We ran binary-encounter-Bethe (BEB) theory on G0W0 levels//ωB97X-D3(BJ) on gaseous GaH2(OMe) (name: dihydrido(methoxo)gallium) (remark: not checked against measurements) and found that its ionization rate constant Kiz for Maxwellian electrons at Te = 2 eV is 1.7e-16 m³/s, its ionization rate constant Kiz for Maxwellian electrons at Te = 3 eV is 1.5e-15 m³/s, its ionization rate constant Kiz for Maxwellian electrons at Te = 5 eV is 1.1e-14 m³/s and its ionization rate constant Kiz for Maxwellian electrons at Te = 10 eV is 5.7e-14 m³/s.
When gaseous Nb(NtBu)Cl2 (name: (tert-butylimido)dichloroniobium) is calculated with binary-encounter-Bethe (BEB) theory on G0W0 levels//ωB97X-D3(BJ) (remark: not checked against measurements), the ionization rate constant Kiz for Maxwellian electrons at Te = 2 eV is 6.5e-16 m³/s, the ionization rate constant Kiz for Maxwellian electrons at Te = 3 eV is 5.3e-15 m³/s, the ionization rate constant Kiz for Maxwellian electrons at Te = 5 eV is 3.5e-14 m³/s and the ionization rate constant Kiz for Maxwellian electrons at Te = 10 eV is 1.8e-13 m³/s.
When gaseous IrHF2 (name: difluorohydridoiridium) is calculated with binary-encounter-Bethe (BEB) theory on G0W0 levels//ωB97X-D3(BJ) (remark: not checked against measurements), the ionization rate constant Kiz for Maxwellian electrons at Te = 2 eV is 1.5e-16 m³/s, the ionization rate constant Kiz for Maxwellian electrons at Te = 3 eV is 1.3e-15 m³/s, the ionization rate constant Kiz for Maxwellian electrons at Te = 5 eV is 9.5e-15 m³/s and the ionization rate constant Kiz for Maxwellian electrons at Te = 10 eV is 5.3e-14 m³/s.
We ran binary-encounter-Bethe (BEB) theory on Hartree-Fock orbitals with an ωB97M-V threshold on gaseous Hf(MeCp) (name: (methylcyclopentadienyl)hafnium) (remark: not checked against measurements; its ionization threshold is unsure) and found that its ionization rate constant Kiz for Maxwellian electrons at Te = 2 eV is 4.2e-15 m³/s and its ionization rate constant Kiz for Maxwellian electrons at Te = 3 eV is 1.6e-14 m³/s.
When gaseous OsOCl (name: chlorooxoosmium) is calculated with binary-encounter-Bethe (BEB) theory on Hartree-Fock orbitals with an ωB97M-V threshold (remark: not checked against measurements), the ionization rate constant Kiz for Maxwellian electrons at Te = 2 eV is 2.2e-16 m³/s and the ionization rate constant Kiz for Maxwellian electrons at Te = 3 eV is 1.8e-15 m³/s.
When gaseous InH(OMe) (name: hydrido(methoxo)indium) is calculated with binary-encounter-Bethe (BEB) theory on G0W0 levels//ωB97X-D3(BJ) (remark: not checked against measurements), the ionization rate constant Kiz for Maxwellian electrons at Te = 2 eV is 4.5e-16 m³/s, the ionization rate constant Kiz for Maxwellian electrons at Te = 3 eV is 2.9e-15 m³/s, the ionization rate constant Kiz for Maxwellian electrons at Te = 5 eV is 1.6e-14 m³/s and the ionization rate constant Kiz for Maxwellian electrons at Te = 10 eV is 7.3e-14 m³/s.
When gaseous ZrF (name: zirconium monofluoride) is calculated with binary-encounter-Bethe (BEB) theory on G0W0 levels//ωB97X-D3(BJ) (remark: not checked against measurements; a ground state's spin is unsure), the ionization rate constant Kiz for Maxwellian electrons at Te = 2 eV is 2e-15 m³/s, the ionization rate constant Kiz for Maxwellian electrons at Te = 3 eV is 8.1e-15 m³/s, the ionization rate constant Kiz for Maxwellian electrons at Te = 5 eV is 2.9e-14 m³/s and the ionization rate constant Kiz for Maxwellian electrons at Te = 10 eV is 8.8e-14 m³/s.
We ran binary-encounter-Bethe (BEB) theory on G0W0 levels//ωB97X-D3(BJ) on gaseous TaCl(OH) (name: chloro(hydroxo)tantalum) (remark: not checked against measurements; a ground state's spin is unsure) and found that its ionization rate constant Kiz for Maxwellian electrons at Te = 2 eV is 9.3e-16 m³/s, its ionization rate constant Kiz for Maxwellian electrons at Te = 3 eV is 5.1e-15 m³/s, its ionization rate constant Kiz for Maxwellian electrons at Te = 5 eV is 2.4e-14 m³/s and its ionization rate constant Kiz for Maxwellian electrons at Te = 10 eV is 1e-13 m³/s.
When gaseous MoO2Cl(OMe) (name: chloro(methoxo)dioxomolybdenum) is calculated with binary-encounter-Bethe (BEB) theory on G0W0 levels//ωB97X-D3(BJ) (remark: not checked against measurements), the ionization rate constant Kiz for Maxwellian electrons at Te = 2 eV is 1.7e-16 m³/s, the ionization rate constant Kiz for Maxwellian electrons at Te = 3 eV is 1.9e-15 m³/s, the ionization rate constant Kiz for Maxwellian electrons at Te = 5 eV is 1.5e-14 m³/s and the ionization rate constant Kiz for Maxwellian electrons at Te = 10 eV is 8.9e-14 m³/s.
We ran binary-encounter-Bethe (BEB) theory on G0W0 levels//ωB97X-D3(BJ) on gaseous SnF4(OMe2) (name: (dimethyl ether)tetrafluorotin) (remark: not checked against measurements) and found that its ionization rate constant Kiz for Maxwellian electrons at Te = 2 eV is 6.1e-17 m³/s, its ionization rate constant Kiz for Maxwellian electrons at Te = 3 eV is 9.2e-16 m³/s, its ionization rate constant Kiz for Maxwellian electrons at Te = 5 eV is 9.6e-15 m³/s and its ionization rate constant Kiz for Maxwellian electrons at Te = 10 eV is 7.1e-14 m³/s.
When gaseous AsS2 (name: arsenic disulfide) is calculated with binary-encounter-Bethe (BEB) theory on G0W0 levels//ωB97X-D3(BJ) (remark: not checked against measurements), the ionization rate constant Kiz for Maxwellian electrons at Te = 2 eV is 5.4e-16 m³/s, the ionization rate constant Kiz for Maxwellian electrons at Te = 3 eV is 4e-15 m³/s, the ionization rate constant Kiz for Maxwellian electrons at Te = 5 eV is 2.3e-14 m³/s and the ionization rate constant Kiz for Maxwellian electrons at Te = 10 eV is 1e-13 m³/s.
When gaseous Co(SiCl3)(CO)3 (name: tricarbonyl(trichlorosilyl)cobalt) is calculated with binary-encounter-Bethe (BEB) theory on G0W0 levels//ωB97X-D3(BJ) (remark: not checked against measurements), the ionization rate constant Kiz for Maxwellian electrons at Te = 2 eV is 5.3e-16 m³/s, the ionization rate constant Kiz for Maxwellian electrons at Te = 3 eV is 4.2e-15 m³/s, the ionization rate constant Kiz for Maxwellian electrons at Te = 5 eV is 2.8e-14 m³/s and the ionization rate constant Kiz for Maxwellian electrons at Te = 10 eV is 1.6e-13 m³/s.